lithium copper vanadate in Imma; r2SCAN+U; ΔE_f: -2.0 eV/atom
TaOs2Be in Fm-3m; PBE; ΔE_f: -0.2 eV/atom
BiPtBr in F-43m; r2SCAN+rVV10; ΔE_f: -0.3 eV/atom
Na2Ni3O6 in C2/m; r²SCAN; ΔE_f: -1.3 eV/atom
Ni2ZnGa2Bi in R-3m, spin-paired calculation; r²SCAN; ΔE_f: -0.3 eV/atom
UNiRuSi2 in P4/nmm; r²SCAN; ΔE_f: -0.7 eV/atom
BaAu2SnS4 in I222; HSEsol; ΔE_f: -0.8 eV/atom
Rb2FeCl6 in Fm-3m; r2SCAN+U; ΔE_f: -1.5 eV/atom